ordered Al0.25Ga0.75S (No. 5) by HSE06 => conduction-band effective mass 0.33 m_0
Zr4ZnSiC2 (No. 187) by SevenNet-0 (machine-learned potential) => elastic constant C44 54.81 GPa, Poisson's ratio (Hill) 0.334, aggregate compressional wave velocity V_P 5.702 km s⁻¹, S-wave velocity of the polycrystalline material 2.846 km s⁻¹, Debye temperature from elastic constants 370.8 K
Mg2Cd2Zn2SeS5 (No. 1) by PBEsol => orientationally averaged electronic relative permittivity ε_r,∞ 5.573, static refractive index n(0) averaged over directions 2.361
KBi2NbO6 (C2/m) by HSE06 => lowest optical-branch frequency at the BZ center (negative for an imaginary mode) -44.93 cm⁻¹
WMo2Ta (P4/mmm) by v2-sregTM => near-Fermi-level density of states (DOS, window half-width ≈ 0.2 eV) 0.458 states/eV per atom, mean magnitude of the group velocity on the Fermi surface 7.159 10⁵ m/s
In2Al5As6Sb (No. 160), -2.25% isotropic strain within the (0001) plane by PBEsol => calculated VBM–CBM gap 0.0 eV
WPt2S2Se4 (No. 156) by rVV10 => bulk modulus K 46 GPa
BNbO4 (I41/amd) by PET-OMAD-S (machine-learned potential) => elastic constant C44 144.8 GPa, Poisson's ratio (Hill) 0.272, aggregate compressional wave velocity V_P 9.204 km s⁻¹, S-wave velocity of the polycrystalline material 5.153 km s⁻¹, Debye temperature from elastic constants 825.7 K
LiHf2N3 (No. 164) by PBEsol on HSE06 bands + spin-orbit coupling => spherically averaged electron mobility μ_n (300 K) 86.70 cm²/Vs, electron mobility (⊥ c, 300 K) 87.13 cm²/Vs, μ_e,∥c (300 K) 85.84 cm²/Vs, 300 K hole mobility μ_p, avg. over crystal directions 52.12 cm²/Vs, basal-plane hole mobility at 300 K 58.58 cm²/Vs, hole mobility μ_h along [001] at 300 K 39.19 cm²/Vs
Sr2TeH2 (No. 139) by MS2 (remark: doubtful: it includes the strain energy of another functional's geometry) => enthalpy of formation -1.1 eV/atom
BaCaPt2O6 (No. 38) by r2SCAN+D3(BJ)-ATM => enthalpy of formation -1.7 eV/atom
La2SbSe (No. 166), in the La2AsSe lattice by PBEsol => 300 K lattice-scattering resistivity in the basal plane 24.42 uOhm cm, c-axis electron-phonon resistivity at 300 K 21.68 uOhm cm, electron-phonon coupling constant λ 0.267, mean free path of electrons at 300 K 9.024 nm
Pt7Ni (Fm-3m) by r2SCAN => volumetric mass density 19.90 g cm⁻³, average distance from each atom to its closest neighbor 2.759 Å, length of lattice vector a 7.805 Å, average nearest-neighbor distance at the 12-coordinate Ni site 2.759 Å
BiCuO4 (No. 65), +1% isotropic strain within the (001) plane by PET-OMat-S (machine-learned potential) => lowest optical-branch frequency at the BZ center (negative for an imaginary mode) 30.45 cm⁻¹
In2GaN2As (No. 156), [1-100], [11-20] shear strain component = +4.5% by r2SCAN (remark: without LO-TO splitting) => highest phonon wavenumber at q = 0 (without LO–TO splitting) 597 cm⁻¹
Zr2O (P42/mnm) by r2SCAN => calculated VBM–CBM gap 0.0 eV
Sc3RuGaAl2Ge2 (No. 38) by LDA => enthalpy of formation -0.8 eV/atom
BaSrCa2Si2 (No. 31) by HSE06 (remark: without LO-TO splitting) => highest phonon wavenumber at q = 0 (without LO–TO splitting) 238 cm⁻¹
TiPtCuIn (No. 216) by r2SCAN => enthalpy of formation -0.5 eV/atom
Zr3AuN (No. 221) by WC => near-Fermi-level density of states (DOS, window half-width ≈ 0.2 eV) 0.689 states/eV per atom
barium yttrium oxide (BaY2O4) (No. 227) by WC => calculated VBM–CBM gap 3.3 eV
B2 RuAl (Pm-3m), -1.5% uniaxial strain along [111] by HSE06 => lowest optical-branch frequency at the BZ center (negative for an imaginary mode) 312.9 cm⁻¹
Fr2CsH3 (No. 139) by PBEsol => bulk modulus K 10 GPa
TaCoNi2 (Fmmm) by LDA => near-Fermi-level density of states (DOS, window half-width ≈ 0.4 eV) 1.096 states/eV per atom